First-principles data

- C6HOF5 [P2_1/c]: r2SCAN+rVV10 electron mass (at 4° from [101]) 0.58 m_e, electron mass (along b) 0.65 m_e, electron mass (at 17° from [10−1]) 0.71 m_e
- CsGdSeS [P6_3mc]: r2SCAN+rVV10 electron mass (in the ab plane) 0.55 m_e, electron mass (along c) 0.61 m_e
- NaCdInCl6 [P-31c]: r2SCAN+rVV10 electron mass (in the ab plane) 0.51 m_e, electron mass (along c) 0.53 m_e
- Sr3ZnSb2O9 [P-3m1]: DFT (r2SCAN) electron mass (in the ab plane) 0.24 m_e, electron mass (along c) 0.26 m_e
- Sr2Ag(PO4)2 [C2/m]: DFT (r2SCAN) electron mass (along b) 1.7 m_e, electron mass (at 3° from a) 4.4 m_e
- Rb3TlBr4 [I4/mmm]: r2SCAN+rVV10 electron mass (in the ab plane) 0.44 m_e, electron mass (along c) 4.0 m_e
- Fr2K4Fe2O5 [C2/m]: r2SCAN+U electron mass (along b) 0.42 m_e, electron mass (at 6° from [101]) 0.46 m_e, electron mass (at 7° from [10−1]) 0.66 m_e
- Sr2NbN3 [C2/c]: DFT (r2SCAN) electron mass (at 14° from [10−1]) 0.34 m_e, electron mass (along b) 0.75 m_e, electron mass (at 22° from [101]) 0.77 m_e
- CsTl4Cl5 [Immm]: r2SCAN+rVV10 electron mass (along b) 0.45 m_e, electron mass (along a) 0.47 m_e, electron mass (along c) 0.87 m_e
- SrAg2F6 [P21/m]: DFT (r2SCAN) electron mass (along b) 6.0 m_e, electron mass (along a) 11 m_e
- K4AtBr3 [Cmmm]: r2SCAN+rVV10 electron mass (along a) 0.35 m_e, electron mass (along b) 0.36 m_e, electron mass (along c) 0.36 m_e
- P4ON6 [Pc]: DFT (r2SCAN) electron mass (at 3° from [10−1]) 0.64 m_e, electron mass (along b) 1.2 m_e, electron mass (at 23° from [101]) 1.4 m_e
- CuCo2F9 [C2]: r2SCAN+U electron mass (along b) 1.1 m_e, electron mass (along a) 1.4 m_e
- C13H6O4S5 [Cm]: r2SCAN+rVV10 electron mass (at 5° from a) 2.9 m_e, electron mass (along b) 6.3 m_e, electron mass (at 5° from the normal to the ab plane) 6.6 m_e
- CaNiPdO4 [Imma]: r2SCAN+U electron mass (along b) 1.0 m_e, electron mass (along a) 1.8 m_e, electron mass (along c) 4.7 m_e
- K2TeSe4 [C2/m]: r2SCAN+rVV10 electron mass (at 22° from [101]) 0.15 m_e, electron mass (at 18° from [10−1]) 2.0 m_e, electron mass (along b) 2.6 m_e
- CuTaSe3 [Pnma]: DFT (r2SCAN) electron mass (along b) 0.46 m_e, electron mass (along a) 2.1 m_e, electron mass (along c) 6.1 m_e
- Ag2PbCdCl6 [R-3]: r2SCAN+rVV10 electron mass (in the ab plane) 0.56 m_e, electron mass (along c) 0.83 m_e
- Cs3Ge2Br4Cl3 [Imm2]: r2SCAN+rVV10 electron mass (along c) 0.081 m_e, electron mass (along a) 1.1 m_e
- Cs2TiO2S [Cmcm]: DFT (r2SCAN) electron mass (along c) 0.80 m_e, electron mass (along b) 1.7 m_e, electron mass (along a) 1.7 m_e
- Ba3SnGe2O8 [P-3m1]: DFT (r2SCAN) electron mass (in the ab plane) 1.5 m_e, electron mass (along c) 2.0 m_e
- LiUO2(BO3) [P2_1/c]: DFT (r2SCAN) electron mass (along c) 10 m_e, electron mass (along b) 40 m_e
- Ca3Fe2Ga2O10 [Pc]: r2SCAN+U electron mass (normal to the ab plane) 0.40 m_e, electron mass (along b) 2.2 m_e, electron mass (along a) 3.6 m_e
- MnPoI6 [P-31m]: r2SCAN+U+rVV10 electron mass (in the ab plane) 0.85 m_e, electron mass (along c) 0.41 m_e